orthorhombic perovskite CaCoO3 (Pnma)
functional: r2SCAN meta-GGA
mass per unit volume: 4.62 g cm⁻³
energy above the convex hull of competing phases: 70 meV/atom
cohesive energy per atom: 5.01 eV atom⁻¹
electronic density of states at the Fermi level N(EF): 0.20 per eV per atom

TmTa5B12 (Pmmm)
functional: r2SCAN meta-GGA
mass per unit volume: 11.81 g cm⁻³
electronic density of states at the Fermi level N(EF): 0.215 per eV per atom